DFT results

We ran B2GP-PLYP-D3(BJ)//ωB97X-D3(BJ) on the gas-phase EI fragmentation pathway GeH(OH)3 + e⁻ → Ge(OH)3 + H⁺ + 2e⁻ (remark: not checked against measurements) and found that its 0 K thermochemical threshold energy is 17.04 eV.
We ran PBEsol on the F interstitial solute at the 70° (10 -6 -4 1)/(8 -6 -2 -9) asymmetric GB in hcp-Ru (site ranked 11 of 79 from the most stable by a learned potential, 0.99 solute atoms per nm²) (remark: not checked against measurements) and found that its E_seg relative to the most stable site in bulk Ru (negative if bound) is -2.20 eV.
We ran LAK ΔSCF on r2SCAN geometries on a Zn atom (neighbours O at 1.96, 1.96 and 1.98 Å; H at 1.65 Å; nearest metal Ga at 3.03 Å; 1.65 Å from the defect) at an O vacancy holding one H (charge -1; as H on metal; the missing O was bonded to 1 In, 1 Ga and 1 Zn; nearest metals Ga at 1.4 Å, In at 1.8 Å, Zn at 2.2 Å, In at 3.2 Å and Zn at 3.3 Å) in amorphous In-Ga-Zn oxide (In:Ga:Zn = 4:2:3) (remark: not checked against measurements; a learned potential made the glass; it may ionize in a larger cell; metals trap two of the electrons, and in HSE06 such forms are almost never as stable as charge +1; without the cell's charged background, about 0.2 eV higher per unit of positive charge) and found that its ΔEB(Zn 2p) with respect to the pristine-film Zn average is -0.23 eV.
We ran HSE06-D3(BJ)//r2SCAN+rVV10 on tricarbonyl(cycloheptatriene)molybdenum adsorbed on model SiOCH: methylated a-SiO2, 2.8 Si-CH3 nm⁻², 1.4 OH nm⁻² (1.45 nm² cell) (remark: not checked against measurements; one patch of a glass that a learned potential made; the slab may have a lower form) and found that its E_ads of the molecule (negative = bound) is -0.90 eV.
We ran r2SCAN+rVV10 on the reaction SiH3Me → SiH2Me* + H* (SiH3Me = methylsilane) on Si0.5Ge0.5(100)-(2×1) slab with one Cl adsorbed on each atom of the surface dimers (1.22 nm² cell) (remark: one random arrangement of the alloy) and found that its length of the new Si-Si bond in the product is 2.36 Å and its length of the new H-Ge bond in the product is 1.56 angstrom.
We ran RPBE ΔSCF on r2SCAN+rVV10 geometries on a Cl atom (bonded to 3 Co of the surface; one of 2 alike) of reacted Cl2 (split into 2 × Cl (on Co)) on bare Co(0001) slab (coverage 1.19 per nm²) (remark: not checked against measurements; other products may be lower) and found that its shift in the chlorine 2p3/2 binding energy with respect to chlorine bonded to chlorine in gaseous Cl2, once the adsorbate-free surface's work function is added is -4.34 eV.
We ran r2SCAN with semicore states on an In atom (bonded to 5 O at 2.07 to 2.13 Å) in amorphous In-Ga oxide (In:Ga = 3:1) (defect-free, quenched sample 1) (remark: such values missed their lab check, which had only other elements; a learned potential made the glass) and found that its nuclear quadrupole interaction constant C_Q(¹¹⁵In) is -79 MHz.
We ran DD-RSH-CAM on Ir_Al in B3 aluminium arsenide and found that its Ir–As nearest-neighbour bond length for charge -2 is 2.40 angstrom and its displacement of Ir from the lattice site in charge state -2 is 0.25 angstrom.
When the B_Al-H_i complex in wurtzite aluminium nitride [P6_3mc, #186] (in its lowest form at each charge) is calculated with DD-r2SCAN (remark: not checked against measurements), the relaxation volume (charge state +1, electron reservoir at the VBM) is -3.1 Å^3, the relaxation volume in charge state +1 with the Fermi level at the conduction band minimum is 3.9 Å^3, the linear strain dependence of the formation energy under in-plane biaxial tension on (001), defect charge +1, Fermi level pinned at the valence band edge is 123 meV/%, the rate of change of the formation energy with uniaxial-stress tensile strain along [100], q = +1, Fermi energy at the valence band edge, lowest value over orientations is 1 meV/% and the maximum strain derivative of the defect formation energy over orientations, uniaxial tension along [100], charge state +1, Fermi level at the VBM is 130 meV/%.
We ran r2SCAN on Al vacancy in CuAl [C2/m] (cell with β = 125°) (remark: this method missed its lab check on diffusion in compounds; its lowest form is Cu vacancy plus Cu on Al's site) and found that its defect formation energy (effective), E_f^eff, for the on-stoichiometry crystal at 300 °C is 0.85 eV.
We ran HSE06 on an O vacancy near the interface of GeO2 on Ge(001) (2.1 Å into the amorphous GeO2 from interface 1, total charge 0, reaction: Ge-Ge + H2 → Ge-H + H-Ge) (remark: one path at one site in one model; may include a change elsewhere in the stack; not checked against measurements) and found that its relative energy of the initial state (zero: separated neutral site and H2 gas molecule) is 0.26 eV, its ETS relative to neutral site + H2(g) is 2.88 eV and its energy of the reaction-path end point relative to the neutral site and H2 at infinite separation is 0.89 eV.
When the reaction O-H* + HfCp(NMe2)3 → O-Hf(C5H5)(NMe2)2* + HNMe2 (HfCp(NMe2)3 = (cyclopentadienyl)tris(dimethylamido)hafnium) at a full inhibitor layer of trimethoxy(propyl)silane (bound by Si(nPr)(OMe)3 + H* → SiC5H13O2* + CH4O; 2.5 per nm²) on OH-terminated amorphous HfO2 (6.7 OH nm⁻²) (1.19 nm² cell, gas at 10 Pa) is calculated with transition-state theory on ωB97M-V//r2SCAN+rVV10 (remark: not checked against measurements; from a constrained structure, not a true saddle; one patch of a glass that a learned potential made; the final products' energy is unknown; with estimated vibrations), the log10(r_net / s⁻¹) per site at 150 °C, competing reactions neglected is -45.8, the log10(r_net / s⁻¹) per site at 250 °C, competing reactions neglected is -38.4 and the log10(r_net / s⁻¹) per site at 350 °C, competing reactions neglected is -33.4.
We ran r2SCAN on oxygen vacancy in amorphous mixed In–Ga oxide, metal ratio In:Ga = 1:5 (remark: a learned potential made the glass; not checked against measurements; the RPA puts such levels lower in energy) and found that its std. dev. of the charge-state transition level ε(+2/0) over sites is 0.38 eV, its standard deviation of the (+2/0) charge transition level over sites, after any downhill hop in each charge state is 0.28 eV and its site-to-site standard deviation of the ε(+2/0) charge-transition level, both charge states at the same site is 0.42 eV.
When Os_W point defect in suspended monolayer 2H-WS2 is calculated with rev-vdW-DF2 (remark: a lower bound, as the guest's own compounds aren't counted; not checked against measurements), the neutral-state formation energy at W-rich chemical potentials, with hexagonal close-packed osmium as the Os source is 3.28 eV and the neutral-state formation energy at S-rich chemical potentials, with hexagonal close-packed osmium as the Os source is 0.79 eV.
When an anatase TiO2 supercell of 16 formula units containing 3 substitutional Sc (Ti site) and 1 interstitial Sc (lowest arrangement found, stress-free, space group P1, the ideal anatase cell's axes a ≤ b, single domain at 0 K and fixed strain) is calculated with r2SCAN+rVV10 with PBEsol's Born charges and ε∞ (remark: this method missed its lab check; the cell is polar, so this may be a frozen ferroelectric's response), the lowest principal value of the static dielectric constant κ is 21.5, the middle eigenvalue of the static dielectric tensor is 75.9 and the static dielectric constant εs (largest principal component) is 85.9.
When the reaction GeCl(OH)3(g) + e⁻ → GeCl(OH)2(g) + OH⁺(g) + 2e⁻ is calculated with CCSD(T)//ωB97X-D3(BJ) (remark: not checked against measurements), the 0 K thermochemical threshold energy is 17.41 eV.
We ran harmonic transition-state theory on optB88-vdW//rev-vdW-DF2 on CFCOH* dissociation to CFCO* + H* at the (111) surface of copper (remark: the same calculation in rev-vdW-DF2 missed its lab check on barriers) and found that its log10 of the rate constant of the forward reaction in s⁻¹ at 200 °C is -0.2, its log10 of the rate constant of the forward reaction in s⁻¹ at 300 °C is 2.2, its log10 of the rate constant of the forward reaction in s⁻¹ at 400 °C is 3.9, its log10 of the reverse rate constant in s⁻¹ at 300 °C, per site at unit coverages is 4.0 and its base-10 logarithm of the reactive sticking coefficient at 300 °C is 0.0.
When the O_i-O_i complex in β-gallia (charge +2, at a 3-fold site of O, C1 symmetry, atom: the other of the defect's two O, with 2 O as neighbours) is calculated with r2SCAN, the bond angle O-O-O is 107 degrees.
When H2O adsorbed on amorphous Ta2O5 with 4.7 OH per nm² (coverage 0.79 per nm², intact) is calculated with r2SCAN+rVV10 (remark: one small patch, and a learned potential made the glass; the surface is metastable, as it has a lower form), the surface preparation energy (distortion to the adsorption geometry) is 0.66 eV, the deformation energy of the adsorbate is 0.02 eV, the interaction energy between the deformed adsorbate and the deformed surface is -1.50 eV, the nonlocal dispersion component of E_ads is -0.12 eV, the ΔZPE of adsorption is 0.11 eV and the highest adsorbate harmonic frequency is 3827 cm⁻¹.
We ran B2GP-PLYP-D3(BJ)//ωB97X-D3(BJ) on the gas-phase dissociation Ga(NEtMe)3 → Ga(NEtMe)2 + NEtMe (remark: not checked against measurements) and found that its bond cleavage energy at 0 K is 3.19 eV.
When a surface Si atom (bonded to Cl and 2 Si, and to C of the adsorbate; 1.7 Å below the adsorbate-free surface's top heavy atom) beside reacted acetone (inserted into a surface Si-Si bond) on Si(100)-(2×1) with two Cl atoms per dimer, one at each end (coverage 0.85 per nm²) is calculated with r2SCAN ΔSCF on r2SCAN+rVV10 geometries (remark: other products may be lower), the silicon 2p3/2 ionisation energy referred to the adsorbate-free surface's vacuum level after calibration against a single measured line is 105.88 eV, the Si 2p3/2 core-level shift with respect to the substrate line is 0.96 eV, the Si 2p3/2 CLS in the initial-state approximation, relative to the substrate peak is 0.55 eV and the final-state contribution to the Si 2p3/2 core-level shift relative to the substrate peak is 0.41 eV.
When the reaction [C2HN3]H* + RuO4 → [C2HN3]ORuO2(OH)* at a full inhibitor layer of 1,2,4-triazole (bound by triazole + NH2* → C2H2N3* + NH3; 3.4 per nm²) on NH2/NH-terminated amorphous Si3N4 (4.3 NH2/nm², 4.3 NH/nm²) (1.16 nm² cell) is calculated with r2SCAN+rVV10 (remark: not checked against measurements; its edge-sharing tetrahedra may be unusually reactive; one patch of a glass that a learned potential made; the slab has a lower form), the ETS relative to the separated reactants is 0.62 eV, the activation energy from the adsorbed state is 1.30 eV and the ΔEr for forming the adsorbed products from the non-interacting reactants is -1.64 eV.
When Y3InC [Pm-3m, #221] (r2SCAN structure) is calculated with HSE06 + Boltzmann transport with a constant mean free path (remark: not checked against measurements; its Fermi surface is small, so slight doping could change this greatly), the transverse ordinary magnetoresistance Δρ/ρ0 (three-axis mean, B × mean free path = 100 T·nm) is 6.8 %, the transverse ordinary magnetoresistance Δρ/ρ0 (three-axis mean, B × mean free path = 1000 T·nm) is 240 %, the longitudinal orbital MR ratio [ρ(B) − ρ(0)]/ρ(0) at Bℓ = 100 T nm, three-axis mean is 1.6 % and the longitudinal orbital MR ratio [ρ(B) − ρ(0)]/ρ(0) at Bℓ = 1000 T nm, three-axis mean is 12 %.
When the band of the antisymmetric Hf-Cl stretch of Cl bonded to Hf (one mode per cell) at the reacting site before the step O-H* + O-HfCl3* → (O)2HfCl2* + HCl (earlier: HfCl4 binds at O-H and loses Cl as HCl) on hydroxylated α-Al2O3(0001) with a bridging OH density of 15.3 nm⁻² (1.4 nm² cell) is calculated with rev-vdW-DF2 (remark: such values missed their lab check in r2SCAN+rVV10; less sure, as it couples to atoms that were held), the harmonic frequency is 299 cm⁻¹.